DFT results

Formula  Space group  Theory  Remark  Enthalpy of mixing ΔH<sub>mix</sub> from the P4mm end members Mo<sub>2</sub>Pt<sub>3</sub>Au<sub>3</sub> and W<sub>2</sub>Pt<sub>3</sub>Au<sub>3</sub> [meV per atom]
MoW3Pt6Au6  I4mm  r2SCAN  doubtful: it includes the strain energy of another functional's geometry  3.536